Computed values

| Formula | Space group | System | Functional | Work function Φ [eV] |
|---|---|---|---|---|
| Nb3Ru | No. 71 | (010) surface, thickness t = 9.0 Å | DFT (PBEsol) | 4.52 |